Calculated properties

We ran GGA-PBE on Ta3NbO8 (P2/m) and found that its formation enthalpy is -2.59 eV per atom.
We ran PET-OMat-S (machine-learned potential) on CGeSn2 (P6_3mc) and found that its formation enthalpy is 0.64 eV per atom.
When GeIr4Si3 (R3) is calculated with vdW-DF-C09, the formation enthalpy is -0.48 eV per atom.
When the titanium molybdenum carbide Ti2Mo2C3 (R3m) is calculated with GGA-PBEsol, the formation enthalpy is -0.40 eV per atom.
We ran GGA-PBEsol on CGe4HfSi4 (R3m) and found that its formation enthalpy is 0.34 eV per atom.
We ran r²SCAN on In4NP3 (R3m) and found that its formation enthalpy is -0.17 eV per atom.
When Sr2HfRuO6 (I4/m) is calculated with revTPSS (remark: doubtful: it includes the strain energy of another functional's geometry), the formation enthalpy is -2.62 eV per atom.
When the yttrium scandium nitride YScN2 (C2/m) is calculated with GGA-PBEsol, the formation enthalpy is -1.94 eV per atom.
We ran GGA-PBE on Mg4HgO5 (R-3m) and found that its formation enthalpy is -2.12 eV per atom.
We ran r²SCAN on CP2Th (R-3m) and found that its formation enthalpy is -0.07 eV per atom.
When the lanthanum silver silicide LaAg3Si2 (P6/mmm) is calculated with PET-OMAD-S (machine-learned potential), the formation enthalpy is -0.20 eV per atom.
When the indium gallium aluminum oxide In2GaAlO6 (R3) is calculated with GGA-PBEsol, the formation enthalpy is -2.07 eV per atom.
When As2Ga4InP3 (R3m) is calculated with MACE-MPA-0+D3(BJ) (machine-learned potential), the formation enthalpy is -0.32 eV per atom.
When CdHgSSe (Pmm2) is calculated with GGA-PBE (remark: doubtful: it includes the strain energy of another functional's geometry), the formation enthalpy is -0.39 eV per atom.
When the copper magnesium oxide CuMgO2 (P-6m2) is calculated with PBE+D3(BJ), the formation enthalpy is -1.33 eV per atom.
We ran r²SCAN on the lithium cadmium chloride Li6CdCl8 (Fm-3m) (remark: doubtful: it includes the strain energy of another functional's geometry) and found that its formation enthalpy is -1.92 eV per atom.